First-principles data

crystal	case	functional	remark	result
aqueous-phase reaction of H2O with Ge(GeH$_{3}$)(OH)$_{2}$-GeH$_{3}$ (Ge cluster model) that breaks the Ge-Ge bond	6 further explicit waters, in pure water, direct path with no adduct	LC-ωPBE-D3(BJ)/SMD//B3LYP-D4	this method missed its lab check; the change with temperature is unreliable; ωB97M-V's barriers for Ge and SiGe are far above those from measured etch rates	log10 of the Eyring rate constant per bond (s⁻¹) in pure water at 80 °C -9.7; log10 of the Eyring rate constant per bond (s⁻¹) in pure water at 160 °C -7.4
the aqueous cleavage of the Si-Br bond of Si(SiH3)3-Br (a cluster model of silicon after a halogen's etch) by HF2⁻	6 further explicit waters, etchant at 1 mol/L, associative path	r2SCAN-D4/SMD//B3LYP-D4	this method missed its lab check; the change with temperature is unreliable	common logarithm of the transition-state theory (TST) rate per bond per second in 1 molar etchant at 80 °C 7.3
aqueous-phase peracetic acid oxidation of the Ge-Si bond in a Ge(OH)$_{3}$-SiH$_{3}$ cluster representing SiGe	3 further explicit waters, etchant at 1 mol/L, multistep oxidation	ωB97M-V/C-PCM//B3LYP-D4	this method missed its lab check; ωB97M-V's barriers for Ge and SiGe are far above those from measured etch rates	common logarithm of the transition-state theory (TST) rate per bond per second in 1 molar etchant at 25 °C 0.0
splitting of Si(OSiH$_{3}$)$_{2}$(OH)–CH$_{3}$ (a cluster mimicking low-k organosilica) at the Si–C bond by HF and H$_{3}$O⁺ acting together in water	3 further explicit waters, etchant at 1 mol/L, its parts already together, associative path	ωB97M-V/C-PCM//B3LYP-D4	this method missed its lab check; the change with temperature is unreliable	log10 of the pseudo-first-order Eyring rate constant per bond in s⁻¹ at 80 °C and 1 mol/L preassociated etchant -13.1
aqueous Si-Si bond oxidation reaction SiH$_{2}$F-SiH$_{3}$ + H$_{2}$SO$_{5}$ (cluster model of silicon)	3 further explicit waters, etchant at 1 mol/L, its parts already together, multistep oxidation	PBE0-D3(BJ)/SMD//B3LYP-D4	this method missed its lab check; the change with temperature is unreliable	log10 of the pseudo-first-order Eyring rate constant per bond in s⁻¹ at 80 °C and 1 mol/L preassociated etchant -0.6; log10 of the pseudo-first-order Eyring rate constant per bond in s⁻¹ at 130 °C and 1 mol/L preassociated etchant 0.0
aqueous oxidation of the Si-Sb bond of SiH2(OH)-SbH2 (a cluster model of antimony-doped silicon) by peracetic acid	3 further explicit waters, etchant at 1 mol/L, multistep oxidation	ωB97M-V/C-PCM//B3LYP-D4	this method missed its lab check; the change with temperature is unreliable	common logarithm of the transition-state theory (TST) rate per bond per second in 1 molar etchant at 80 °C -2.7
the aqueous cleavage of the Y-O bond of Y(OH)2(H2O)-OSi(OH)3 (a cluster model of a silicate of Y) by water	3 further explicit waters, in pure water, hydrolysis	r2SCAN-D4/SMD//B3LYP-D4	this method missed its lab check; the change with temperature is unreliable; the metal has fewer neighbors than in many solids, so may react far more easily than its film; the metal may hold too few waters; ωB97M-V's barriers on metals are below measured ones; forms with a further bridge, which can be much lower, were left out	log10 of the Eyring rate constant per bond (s⁻¹) in pure water at 80 °C 8.9; log10 of the Eyring rate constant per bond (s⁻¹) in pure water at 160 °C 9.6
aqueous-phase reaction of HF plus H$_{3}$O⁺ with the hafnium silicate model cluster HfF$_{3}$–OSi(OH)$_{3}$ that breaks the Hf–O bond	3 further explicit waters, etchant at 1 mol/L, its parts already together, a path on which the metal first binds the new group	PBE0-D3(BJ)/SMD//B3LYP-D4	this method missed its lab check; the change with temperature is unreliable; B3LYP-D4 and ωB97M-V disagree, so the saddle may be misplaced; the metal has fewer neighbors than in many solids, so may react far more easily than its film; the metal may hold too few waters; ωB97M-V's barriers on metals are below measured ones; forms with a further bridge, which can be much lower, were left out	log10 of the pseudo-first-order Eyring rate constant per bond in s⁻¹ at 80 °C and 1 mol/L preassociated etchant 5.8
the aqueous cleavage of the Si-N bond of Si(NH2)3-NH2 (a cluster model of silicon nitride) by H3PO4	4 further explicit waters, etchant at 1 mol/L, associative path	PBE0-D3(BJ)/SMD//B3LYP-D4	this method missed its lab check; the change with temperature is unreliable; ωB97M-V's Si-N barriers are far below those from measured etch rates	common logarithm of the transition-state theory (TST) rate per bond per second in 1 molar etchant at 80 °C 5.2; common logarithm of the transition-state theory (TST) rate per bond per second in 1 molar etchant at 160 °C 6.7
oxidation of the Si–Si bond in the silicon cluster model Si(SiH$_{3}$)(OH)$_{2}$-SiH$_{3}$ by HO$_{2}$⁻ in aqueous solution	no further explicit waters, etchant at 1 mol/L, multistep oxidation	LC-ωPBE-D3(BJ)/SMD//B3LYP-D4	this method missed its lab check; the change with temperature is unreliable; with so few waters the barrier may be far off	common logarithm of the transition-state theory (TST) rate per bond per second in 1 molar etchant at 80 °C 8.2
aqueous cleavage of the Ge-Ge bond of Ge(OH)2-Ge on an edge of a ten-atom cage cut from germanium and capped with H, as on a (100) face (a cluster model of germanium) by F⁻	3 further explicit waters, etchant at 1 mol/L, associative path	ωB97M-V/C-PCM//B3LYP-D4	this method missed its lab check; the change with temperature is unreliable; ωB97M-V's barriers for Ge and SiGe are far above those from measured etch rates	common logarithm of the transition-state theory (TST) rate per bond per second in 1 molar etchant at 80 °C -4.5
aqueous Ge-O scission with OH⁻ as the etching species (Ge(OH)$_{3}$-OGe(OH)$_{3}$ cluster for GeO$_{2}$)	4 further explicit waters, etchant at 1 mol/L, associative path	LC-ωPBE-D3(BJ)/SMD//B3LYP-D4	this method missed its lab check; the change with temperature is unreliable	common logarithm of the transition-state theory (TST) rate per bond per second in 1 molar etchant at 80 °C 7.4